{"formula": "hydroxylated α-cristobalite SiO2(101) (single silanols, 4.9 OH/nm²)", "case": "surface O atom (bonded to Si, and to Hf of the adsorbate; 0.3 Å below the adsorbate-free surface's top heavy atom) beside the adsorbed product of the step O-Hf(C5H5)(NMe2)2* + H2O2 → O-Hf(C5H5)(NMe2)(OOH)* + HNMe2 (earlier: HfCp(NMe2)3 binds at O-H and loses NMe2 as HNMe2), areal coverage of 0.61 per square nanometer", "xc": "PBEsol ΔSCF on r2SCAN+rVV10 geometries", "remark": "its lab check passed, but had no case like this; the product may have lower forms", "BE(O 1s) relative to E_vac of the surface prior to adsorption (single-line experimental calibration) [eV]": 536.46, "O 1s binding energy shift relative to the substrate peak [eV]": -1.48}